Calculated properties

Q: What does PBEsol give for orthorhombic BiFe2O8Sb (space group Immm) (ε_[100] = +2.4%, uniaxial) (remark: without LO-TO splitting)?
A: The highest zone-center phonon is 684 cm-1.

Q: What does r2SCAN give for monoclinic GaScIn2N4 (gallium scandium indium nitride) (space group Cm) (+2% equibiaxial strain in (100), other strain components zero) (remark: without LO-TO splitting)?
A: The highest zone-center phonon is 590 cm-1.

Q: What does MACE-MPA-0 (machine-learned potential) give for tetragonal V-Ni-Zn compound VNi2Zn (space group P4/mmm) (remark: without LO-TO splitting)?
A: The highest zone-center phonon is 234 cm-1.

Task: estimate the r2SCAN result for Ti2Zr4B3C (space group C2) (on the lattice of Hf2Zr4B3C) (remark: without LO-TO splitting).
Answer: highest zone-center phonon 538 cm-1

Q: What does PBEsol give for rhombohedral NaIrSe2 (sodium iridium selenide) (space group R3m) (remark: without LO-TO splitting)?
A: The highest zone-center phonon is 221 cm-1.

Q: What does MACE-MPA-0 (machine-learned potential) give for In4As3Bi (space group P-43m) (remark: without LO-TO splitting)?
A: The highest zone-center phonon is 192 cm-1.

Q: What does BEEF-vdW give for Ca3MgCu2 (space group P4/mmm) (remark: without LO-TO splitting)?
A: The highest zone-center phonon is 197 cm-1.

Q: What does PBEsol give for MnP-type palladium monosilicide (ε_[001] = -3.6%, uniaxial) (remark: without LO-TO splitting)?
A: The highest zone-center phonon is 384 cm-1.

Q: What does r2SCAN give for D022 VPd3 (space group I4/mmm) (remark: without LO-TO splitting)?
A: The highest zone-center phonon is 213 cm-1.

Q: What does PBEsol give for Ba2RhVO6 (space group Fm-3m) (remark: without LO-TO splitting)?
A: The highest zone-center phonon is 708 cm-1.

Q: What does PBEsol give for cubic Mo-Cr compound Mo3Cr (space group Pm-3n) (remark: without LO-TO splitting)?
A: The highest zone-center phonon is 323 cm-1.

Task: estimate the PBEsol result for orthorhombic Sc-Al-Ga compound ScAlGa (space group Cmcm) (remark: without LO-TO splitting).
Answer: highest zone-center phonon 337 cm-1